| Compound | Space group | System | Method | Remark | Result | expt. |
|---|---|---|---|---|---|---|
| MgZnSe2 | R3m | (11-20) surface, 8.1 Å thick film | HSE06@PBE | - | calculated band gap 3.36 eV | - |
| ZrNCl | - | Br substituting for Cl in a sheet, 1 in 8 | PBEsol | doubtful | electron affinity 4.68 eV | - |
| Sc2CSe | R-3m | (11-20) surface, 7.0 Å thick film | PBEsol | doubtful: it includes the strain energy of another functional's geometry | surface energy 1.56 J/m² | - |
| wurtzite zinc oxide | P63mc | - | HSE06@PBE | - | calculated band gap 2.58 eV | band gap 3.37 eV (300 K) |
| Mg2ZnSi3N6 | Cm | (010) surface, 4.6 Å thick film | r²SCAN | - | calculated band gap 1.50 eV | - |
| Hf2Ti3NbN6 | C2/m | - | PBEsol | - | density of states within about 0.4 eV of the Fermi level 0.404 states/eV per atom | - |
| Ga2CO | R3m | - | MACE-MPA-0 (machine-learned potential) | - | bulk modulus 122 GPa | - |
| Al3InAsSb3 | R3m | - | MACE-MPA-0+D3(BJ) (machine-learned potential) | - | volume 28.5 Å³ per atom | - |
| WZ aluminum arsenide | - | (10-10) surface, 13.8 Å thick film | LDA | - | electron affinity 4.12 eV | AlAs (F-43m): electron affinity 3.5 eV (300 K) |
| MgZnCd6S3Se5 | Cm | - | PBE | - | density 4.784 g/cm³; mean distance to the nearest neighbour 2.551 Å; lattice constant a 28.73 Å; lattice constant b 4.255 Å; lattice constant c 7.375 Å; β of the conventional cell 104.9 ° | - |
| alpha-magnesium hydride | P42/mnm | (001) surface, 4.5 Å thick film | PBEsol | - | calculated smallest direct gap 3.159 eV | - |
| Pt6AgAu5 | I4mm | - | PBEsol | doubtful | density of states within about 0.4 eV of the Fermi level 0.793 states/eV per atom | - |